First-principles data

HSE06, of the electrons alone, at long wavelengths predicts that rhombohedral magnesium cyanamide in R-3m, #166 has a birefringence of 0.505 and a refractive index of 1.785.
HSE06 gives Li2TiO3 in Imm2 an electronic permittivity of 4.23, a lowest optical vibration at Γ of 157 cm⁻¹ and a highest vibration at Γ, with the longitudinal shift of 879 cm⁻¹.
HSE06 predicts that trigonal AgBiHgI6 in P312, #149 has a calculated band gap of 0.87 eV.
r2SCAN+rVV10 predicts that orthorhombic CsKCuI3 in Cmcm, #63 (spin-unpolarized) has a volume of 40.1 Å³ per atom.
r²SCAN predicts that monoclinic Zn2(NH2)F3 in P2_1/m, #11 has an electronic permittivity of 2.48.
r2SCAN+rVV10 gives K3Li2Th3P4 in P-3m1 an energy above competing phases of 40 meV/atom and a states at Fermi level of 0.48 per eV per atom.
r²SCAN gives rhombohedral LiAgBr2 in R-3m, #166 an energy of formation of -1.08 eV per atom.
r2SCAN+rVV10 predicts that hexagonal MoSi2P4 in P6_3/mmc, #194 has a density of 3.52 g/cm³, an energy above competing phases of -6 meV/atom and a cohesive energy of 4.61 eV/atom.
r²SCAN gives tetragonal TiNb10Cu in P4mm, #99 a density of 8.27 g/cm³, an energy above competing phases of 36 meV/atom, a cohesive energy of 6.04 eV/atom and a states at Fermi level of 1.29 per eV per atom.
r2SCAN+rVV10 gives hexagonal KMo6S6 in P-6, #174 an energy of formation of -0.77 eV per atom.
PBEsol predicts that cubic ThPo in Pm-3m, #221 has a phonon-limited resistivity at 300 K along the best direction of 8.74 μΩ cm, a ratio of the highest to the lowest resistivity by direction of 1.00, a phonon-limited resistivity at 77 K by Ziman's formula of 1.79 μΩ cm, a rise of the phonon-limited resistivity with temperature at 300 K of 0.34 % per K, a Drude lifetime of the electrons at 300 K of 34.6 fs and a plasma energy in PBEsol of 4.02 eV.
HSE06 predicts that cubic Ba2HgWO6 in Fm-3m, #225 has an energy of formation of -2.19 eV per atom.
r2SCAN+rVV10 predicts that monoclinic AlSiS3 in C2/m, #12 has a mean electron mass of 0.70 electron masses.
r²SCAN predicts that orthorhombic AcTc4Ga2 in Cmmm, #65 has a net moment of 0.00 μB per atom.
r²SCAN predicts that tetragonal AcRuGe in P4/nmm, #129 has a volume of 24.1 Å³ per atom.
rev-vdW-DF2 gives trigonal Sr2MgH6 in P-3m1, #164 a density of 3.18 g/cm³.
HSE06 gives rhombohedral RbTaB6O12 in R-3, #148 a calculated least direct gap of 6.58 eV.
r2SCAN+rVV10 predicts that triclinic CsAsCl6 in P1, #1 has a net moment of 0.00 μB per atom.
r2SCAN+rVV10 gives monoclinic PdNbSbO5 in Pm, #6 a Fröhlich coupling α of the electrons of 1.26, a binding of the electrons' large polaron of 81.6 meV, a Fröhlich coupling α of the holes of 2.45, a binding of the holes' large polaron of 152.8 meV, a mean energy of the longitudinal polar phonons of 61 meV and a static permittivity behind the polarons of 17.0.
HSE06 gives rhombohedral lead tin fluoride in R-3m, #166 a calculated least direct gap of 4.57 eV. In the lab, PbSnF4 (fluorite, Fm-3m) shows a band gap of 3.5 eV (quenched to room temperature).
HSE06 gives Ba2ZrS4 in I4/mmm a calculated band gap of 1.38 eV.
r²SCAN predicts that orthorhombic BaCd2TlBi in Cmcm, #63 (spin-unpolarized) has a calculated band gap of 0.00 eV.
HSE06, intrinsic part, bands filled at 300 K predicts that hexagonal YPtAs in P6_3/mmc, #194 has a spin Hall conductivity in HSE06 of 110 ħ/e S/cm and a spin Hall conductivity in HSE06 with the spin along its own flow of 13 ħ/e S/cm.
r²SCAN gives double perovskite barium lutetium tantalate a density of 8.19 g/cm³, an energy above competing phases of -100 meV/atom and a cohesive energy of 6.83 eV/atom.